First-principles data

r2SCAN run on Si-site In complexed with H in the vicinity of the Si(001)–Si3N4 interface, z = 3.9 Å into Si, with z = 0 at interface 1 (remark: one site in one model; not checked against measurements) finished: hydrogen binding energy at εF = ε_VBM(Si), taking interstitial H at a depth of 8.5 Å in Si as the reference (positive when binding is favourable) = 1.66 eV, E_bind w.r.t. interstitial H lying 8.5 Å into the Si (mid-gap Fermi energy in Si, positive for exothermic binding) = 1.75 eV, binding energy relative to interstitial H at a depth of 8.5 Å in the Si (positive if bound) with the Fermi level at the Si conduction band minimum = 1.47 eV